r2SCAN predicts that ZrPt4Au4 (I4/mmm) (+1.5% shear strain between [100] and [001]) has a density of states within about 0.2 eV of the Fermi energy of 0.247 states/eV per atom, a strain energy per atom of 0.775 meV per atom and a shear stress of 0.973 GPa.
PBEsol gives Ni2InCuSn4 (P-3m1) a bulk modulus B0 of 89 GPa.